Computed values

| Compound | Space group | System | Method | Remark | Result |
|---|---|---|---|---|---|
| HfSn₄S₈Se₂ | C2/m | +3% biaxial strain parallel to (001), zero out-of-plane strain | r2SCAN+D3(BJ) | - | energy relative to the unstrained cell 15.93 meV/atom; mean in-plane stress, positive in tension 3.461 GPa |
| TaNbW₆ | P4/mmm | (001) plane strained biaxially by +3% | GGA-PBEsol | - | energy relative to the unstrained cell 44.00 meV/atom; mean in-plane stress, positive in tension 15.01 GPa |
| FeCo₂Ni₂ | R3m | +1.5% biaxial strain parallel to (0001), zero out-of-plane strain | MACE-MPA-0 (machine-learned potential) | - | energy relative to the unstrained cell 6.530 meV/atom; mean in-plane stress, positive in tension 5.982 GPa |
| IrNi₅ | P6̄2m | (0001) plane strained biaxially by -1.5% | DFT-LDA | - | energy relative to the unstrained cell 7.639 meV/atom; mean in-plane stress, positive in tension -8.115 GPa |
| SrSnO₃ | Imma | (100) plane strained biaxially by +1% | SevenNet-l3i5 (machine-learned potential) | - | energy relative to the unstrained cell 2.500 meV/atom; mean in-plane stress, positive in tension 2.862 GPa |
| RuAl2 | Fddd | +2% biaxial strain in the (001) plane, other dimensions held | r²SCAN | - | energy relative to the unstrained cell 13.95 meV/atom; mean in-plane stress, positive in tension 7.696 GPa |
| WGe₂ | I4/mmm | (001) plane strained biaxially by +2.4% | PET-MAD-S 1.6 (machine-learned potential) | - | energy relative to the unstrained cell 20.02 meV/atom; mean in-plane stress, positive in tension 8.450 GPa |
| Nb | - | (110) plane strained biaxially by -0.8% | GFN1-xTB (tight binding) | - | energy relative to the unstrained cell 0.676 meV/atom; mean in-plane stress, positive in tension -1.289 GPa |
| AuAg8 | I4/mmm | +0.5% biaxial strain in the (001) plane | GFN1-xTB (tight binding) | - | energy relative to the unstrained cell 0.161 meV/atom; mean in-plane stress, positive in tension 0.282 GPa |
| Ga2TeSe | P63mc | +1.6% biaxial strain in the (0001) plane, other dimensions held | rev-vdW-DF2 | - | energy relative to the unstrained cell 3.672 meV/atom; mean in-plane stress, positive in tension 1.415 GPa |
| Nb₅Ir₇ | Pmm2 | (001) plane strained biaxially by +2.4% | PET-OMat-S (machine-learned potential) | - | energy relative to the unstrained cell 23.33 meV/atom; mean in-plane stress, positive in tension 9.104 GPa |
| CuBSSe | Cc | (100) plane strained biaxially by +1.6% | PET-OMAD-S (machine-learned potential) | - | energy relative to the unstrained cell 5.253 meV/atom; mean in-plane stress, positive in tension 3.443 GPa |
| trigonal K₂GeF₆ | - | (0001) plane strained biaxially by +1.2% | MACE-MPA-0 (machine-learned potential) | - | energy relative to the unstrained cell 0.730 meV/atom; mean in-plane stress, positive in tension 0.628 GPa |
| GaAl₃N₂As₂ | Cm | (010) plane strained biaxially by -1.5% | PET-MAD-S 1.6 (machine-learned potential) | - | energy relative to the unstrained cell 4.714 meV/atom; mean in-plane stress, positive in tension -3.200 GPa |
| AuBiTe | C2/c | +2.4% biaxial strain parallel to (001), zero out-of-plane strain | r2SCAN+D3(BJ)-ATM | - | energy relative to the unstrained cell 8.527 meV/atom; mean in-plane stress, positive in tension 1.819 GPa |
| VPd3 | P63/mmc | +1.5% biaxial strain in the (0001) plane, other dimensions held | SevenNet-0 (machine-learned potential) | - | energy relative to the unstrained cell 7.582 meV/atom; mean in-plane stress, positive in tension 5.260 GPa |
| ZrPtAl | P6̄2m | -1% [11̄00] uniaxial strain | r²SCAN | - | energy relative to the unstrained cell 0.659 meV/atom; uniaxial stress, positive in tension -0.994 GPa |
| Ru₄CoAu₄ | I4/mmm | -3.6% biaxial strain parallel to (100), zero out-of-plane strain | HISS | doubtful | energy relative to the unstrained cell 50.05 meV/atom; mean in-plane stress, positive in tension -15.36 GPa |
| RbFeGaF₆ | P312 | under +3.6% shear between [0001] and [11̄00] | MACE-MPA-0 (machine-learned potential) | - | energy relative to the unstrained cell 0.806 meV/atom; shear stress 0.406 GPa |
| Fe₄Co₂PdNi | P4mm | +2% [110] uniaxial strain | MACE-MPA-0 (machine-learned potential) | doubtful: it relaxed to a cell whose proportions differ from the given one's by over 8% | energy relative to the unstrained cell 1.625 meV/atom; uniaxial stress, positive in tension 2.200 GPa |
| GaAl₃SbAs₃ | P3m1 | (0001) plane strained biaxially by -1.2% | MACE-MPA-0 (machine-learned potential) | - | energy relative to the unstrained cell 3.069 meV/atom; mean in-plane stress, positive in tension -1.663 GPa |
| BaEuAg2Cu2Ge4 | C222 | +2% uniaxial strain along [001], other dimensions held | CHGNet 0.3.0 (machine-learned potential) | - | energy relative to the unstrained cell 1.609 meV/atom; uniaxial stress, positive in tension 1.171 GPa |
| eta-AuSn₄ | Ccce | +1.2% [100] uniaxial strain | r²SCAN | doubtful | energy relative to the unstrained cell 0.930 meV/atom |
| Ti4FeAu3 | P4/mmm | +1.5% biaxial strain in the (110) plane, other dimensions held | r²SCAN | doubtful | energy relative to the unstrained cell 6.931 meV/atom |
| Zr₃GeO₈ | I4̄2m | uniaxial strain ∥ [001]: +1.6%, transverse dimensions constant | r²SCAN | - | energy relative to the unstrained cell 2.554 meV/atom; uniaxial stress, positive in tension 5.073 GPa |
| AgCuPS₄ | I4̄ | (001) plane strained biaxially by -0.75% | MACE-MPA-0 (machine-learned potential) | - | energy relative to the unstrained cell 0.154 meV/atom; mean in-plane stress, positive in tension -0.143 GPa |
| YCu₂Sn₂ | P4/nmm | (001) plane strained biaxially by -1% | MACE-MPA-0 (machine-learned potential) | - | energy relative to the unstrained cell 1.155 meV/atom; mean in-plane stress, positive in tension -0.905 GPa |
| LaTaN₂O | Fmmm | (100) plane strained biaxially by +0.5% | PET-OMAD-S (machine-learned potential) | - | energy relative to the unstrained cell 0.921 meV/atom; mean in-plane stress, positive in tension 2.227 GPa |
| CoB | I4₁/amd | (001) plane strained biaxially by +0.5% | MACE-MPA-0 (machine-learned potential) | - | energy relative to the unstrained cell 0.525 meV/atom; mean in-plane stress, positive in tension 2.128 GPa |
| C₄H₆Cl₁₀Ge₄ | P1̄ | +0.5% [010] uniaxial strain | MACE-MPA-0+D3(BJ) (machine-learned potential) | - | energy relative to the unstrained cell 0.001 meV/atom; uniaxial stress, positive in tension 0.021 GPa |
| In₃AlNAs₃ | P3m1 | +2.4% biaxial strain parallel to (0001), zero out-of-plane strain | r²SCAN | - | energy relative to the unstrained cell 13.17 meV/atom; mean in-plane stress, positive in tension 3.518 GPa |
| Si₇C | Pm | (100) plane strained biaxially by +1% | MACE-MPA-0 (machine-learned potential) | - | energy relative to the unstrained cell 1.758 meV/atom; mean in-plane stress, positive in tension 1.574 GPa |